Simulation summary

a-SiO2 with a surface OH coverage of 4.1 per nm², reaction O-H* + Hf(OiPr)4 → O-Hf(OiPr)3* + iPrOH (Hf(OiPr)4 = tetraisopropoxohafnium) at a full inhibitor layer of acetic acid (bound by AcOH + OH* → C2H3O2* + H2O; 3.4 per nm²), 1.45 nm² of surface per supercell by rev-vdW-DF2//r2SCAN+rVV10 (remark: not checked against measurements; one patch of a glass that a learned potential made; the separated products may be too high; the slab has a lower form) => reaction energy from the separated reactants to the separated products -0.50 eV
reactant complex of the gas-phase reaction MoH2Cp2 + SiH3OH → MoH(OSiH3)Cp2 + H2, singlet; second reactant: a molecular model of a lone silanol, in its smallest model; surface modeled: silica by ωB97X-D3(BJ) => interatomic distance for the H-H bond made in the reaction 1.96 Å, bond order (Mayer) of the H-H bond created by the reaction 0.00
amorphous indium-zinc oxide (1:3 In:Zn), O atom (bonded to 1 In and 3 Zn at 1.89 to 2.14 Å), quenched sample no. 1, free of defects by HSE06 on r2SCAN geometries (remark: such values missed their lab check; a learned potential made the glass) => C_Q(¹⁷O) 1.96 MHz
the 180° domain wall on (21-30) in wurtzite AlN, an IDB* with a kink every 2½ cells, whose step moves those kinks, at -1% biaxial strain across the polar axis by PBEsol (remark: not checked against measurements) => γ_DW 303.2 mJ/m², DW migration barrier (whole wall, one step) 204.4 mJ/m², polarisation difference between the two domains separated by the wall 277.3 μC cm⁻²
monoclinic HfO2 in P21/c, C on O's site next to Mg on Hf's site, in its lowest form at each charge by HSE06 (remark: the supercell may bias an open shell's anisotropy; not checked against measurements) => lowest principal elastic dipole moment at charge 0 (positive sign: defect expands the lattice) -3.6 eV, middle principal value of the elastic dipole tensor P_ij at q = 0 (positive = expands the crystal) -0.3 eV, largest principal value of the elastic dipole tensor in charge state 0 (positive for lattice expansion) 7.4 eV
isolated neutral Ca–Sb diatomic system, lowest-energy state found, separate α and β spatial orbitals by scalar-relativistic r2SCAN => excess of α over β electrons at an interatomic distance of 0.7 Å 3, excess of α over β electrons at an interatomic distance of 0.8 Å 3, excess of α over β electrons at an interatomic distance of 0.9 Å 3, excess of α over β electrons at an interatomic distance of 1 Å 1, excess of α over β electrons at an interatomic distance of 1.1 Å 1, excess of α over β electrons at an interatomic distance of 1.2 Å 1
2H-MoSe2:Cl (P63/mmc, 6.25% Se-site substitution, [Cl] = 2.0×10²¹ cm⁻³), bulk layered structure, periodically repeated neutral impurities, r2SCAN+rVV10 lattice of the pure host, spin-orbit coupling not included by r2SCAN on r2SCAN+rVV10 geometries (remark: not checked against measurements) => valence-band shift ΔE_v relative to the undoped crystal, aligned at the host cores -0.061 eV, Bloch character retained by the valence band edge 97 %, fraction of the valence band edge state on chlorine 0.5 %, difference in valence band edge energy between spin channels (minority minus majority) 0.078 eV, CBM energy of the doped crystal relative to the pristine CBM, after alignment at the host cores -0.069 eV, band-unfolding weight of the CBM state 74 %
gaseous WCl5(OH2)⁺, singlet, cation of: aquapentachlorotungsten by ωB97X-D3(BJ) (remark: a structure keeps a stray imaginary mode) => zero-point energy correction 0.878 eV